Simulation summary

## Mo₃TlSe₃ [P6₃/m]
MACE-MPA-0 (machine-learned potential) results
E_f: -0.5 eV atom⁻¹

## Mo₂S₃Se [Pmn2₁], atomically thin sheet, layer number N = 1
LDA results
remark: doubtful: it includes the strain energy of another functional's geometry
E_f: -1.0 eV atom⁻¹

## Sc3Ga2AlN6 [Cm]
r²SCAN results
remark: doubtful: it includes the strain energy of another functional's geometry
E_f: -1.4 eV atom⁻¹

## SnBiSbTe₄, atomically thin sheet
optB88-vdW results
E_f: -0.2 eV atom⁻¹